* NdSe in Fm-3m, on the lattice of NdTe: PBE average electron speed at the Fermi level 0.768 10⁵ m/s, spin polarization near the Fermi level 91.71 %, shear modulus (VRH average) 16.39 GPa, Hill-averaged Young's modulus 41.44 GPa, elastic constant C11 46.65 GPa, elastic constant C12 20.58 GPa
* alpha-MnTe, -1.5% uniaxial strain along [0001]: LDA average electron speed at the Fermi level 2.971 10⁵ m/s, largest local spin magnetic moment μ_spin 3.734 Bohr magnetons; vs experiment: unstrained MnTe (NiAs type, P63/mmc): ordered moment = 5 μB (for Mn)
* L12 LaPd3 in Pm-3m: revPBE average electron speed at the Fermi level 7.131 10⁵ m/s
* ordered Mg0.75Hg0.25 in Pm-3m, on the lattice of Mg3In: PBEsol (remark: doubtful) average electron speed at the Fermi level 10.04 10⁵ m/s
* PdSb in P6_3/mmc, started as wurtzite: PBE (remark: doubtful) average electron speed at the Fermi level 6.411 10⁵ m/s
* LiPb in Fd-3m: RPBE (remark: doubtful) average electron speed at the Fermi level 6.453 10⁵ m/s
* simple cubic Sb, at 6 GPa: PBE+D3(BJ) average electron speed at the Fermi level 16.64 10⁵ m/s
* LaGaGe in P-6m2: PBEsol+SOC average electron speed at the Fermi level 4.350 10⁵ m/s